[r²SCAN] YNi2Cu4, (101) film, about 8 Å thick (on the ordered crystal's own axes), with Ag for the outermost Cu: electronic DOS in a window of about ±0.2 eV centered on the Fermi energy = 0.553 states/eV per atom
[r²SCAN] rhombohedral InNi2Y (R-3m, No. 166), (11-20) surface plane, film thickness 6.6 Å: electronic DOS in a window of about ±0.2 eV centered on the Fermi energy = 0.712 states/eV per atom
[r²SCAN] orthorhombic NiCa2 (Cmcm, No. 63), (100) surface plane, film thickness 8.3 Å: electronic DOS in a window of about ±0.2 eV centered on the Fermi energy = 0.821 states/eV per atom
[HSE] RhFe2Zr3, thin (110)-oriented layer, slab thickness ca. 9 Å, Miller indices {110} referred to the underlying cubic lattice: electronic DOS in a window of about ±0.2 eV centered on the Fermi energy = 0.406 states/eV per atom, near-EF spin polarization = -12.38 %, largest on-site spin moment = 2.452 μB